1. H-covered diamond(111), neutral Si atom on C's site, 0.88 nm² cell: RPBE//r²SCAN+rVV10 (remark: r2SCAN+rVV10 missed its lab check) segregation energy E(L1) − E(L8) -1.57 eV, E_seg(8→2) (negative = favourable) -1.23 eV, energy of the substituent in layer 3 relative to layer 8 (negative if favourable) -0.47 eV, energy of segregation from the 8th to the 4th atomic layer (negative when favoured) -0.09 eV